Formula & Case & Functional & Remark & ⁷¹Ga C_Q [MHz] & η$_Q$ \\
\hline
am-InGaZnO$_4$ & Ga atom (neighbours O at 1.87, 1.88, 2.02, 2.03 and 2.09 Å; nearest metal In at 3.03 Å; 2.71 Å from the defect) at interstitial H (charge +1; as a hydroxyl; nearest metals In at 2.5 Å, In at 2.7 Å, In at 2.7 Å, Ga at 2.7 Å and Ga at 2.8 Å) & HSE06 on r²SCAN geometries & such values missed their lab check; a learned potential made the glass & -11.4 & 0.50 \\